Computed values

compound	space group	case	functional	remark	result	experiment
Ba3BN3	#123	-	r²SCAN	-	net magnetization 0.00 μB per atom	-
Cd3ZnTe4	#186	-	r2SCAN+rVV10	-	bulk modulus B 44 GPa	-
Cu3Sb2Te3	#59	(100) face	r²SCAN	-	surface energy γ 0.39 J m⁻²	-
In6Zr9N13	#160	-	r²SCAN	-	density 6.55 g/cm3; energy relative to competing phases 44 meV atom⁻¹; cohesion energy 5.88 eV atom⁻¹; DOS at E_F 0.13 per eV per atom	-
NiIn3	#136	face: (1 0 1)	RPBE	on (101)	potential of zero charge (RPBE) -0.75 V; electrochemical double layer capacitance per unit area at the RPBE level 18.1 μF/cm²	-
TiO2	P-31m	-	r²SCAN	-	net magnetization 0.00 μB per atom	-
AgCdBeAlS4	#82	-	r2SCAN+rVV10	-	density 4.02 g/cm3; energy relative to competing phases 12 meV atom⁻¹; cohesion energy 4.00 eV atom⁻¹	-
AuCrO2	#166	-	r²SCAN	-	V/N 12.0 Å³ per atom	-
Ta3MoS8	#8	-	r2SCAN+rVV10	-	net magnetization 0.00 μB per atom	-
Hf3Al3C5	P63/mmc	(0001) surface, slab: large	RPBE	-	H adsorption energy (RPBE) -0.78 eV	-
BaSc4Ru3Ge	#129	-	r²SCAN	-	bulk modulus B 74 GPa	-
CaMgHf2O6	#148	(0001) face	the study of adsorption in HSE06+D4 (starting from r2SCAN's structures)	-	F* adsorption energy ΔE_ads (hybrid DFT, HSE06+D4) 2.06 eV	-
CsHf2Ti4GaSi9Te2	#115	-	r²SCAN	-	rigidity modulus 71 GPa; E-modulus 170 GPa	-
pyrochlore La2Hf2O7	-	-	r²SCAN	-	stabilisation energy of the self-trapped hole relative to the delocalised hole 0.59 eV; single-particle level of the hole polaron measured from the VBM 1.76 eV	-
γ-P3N5	-	-	r2SCAN+rVV10	-	ΔE_f -0.41 eV atom⁻¹	P3N5 (phase not stated): formation enthalpy = -71.4 kcal/mol, or -0.387 eV/atom (298 K)
TiTaC	#2	single copper impurity atom	r²SCAN	-	copper heat of solution 2.55 eV; solution enthalpy ΔH_sol of Cu at the solid solubility limit 2.73 eV; Cu impurity relaxation volume Ω_rel 7.5 Å³; solution enthalpy difference (at saturation minus from the element) 0.18 eV	-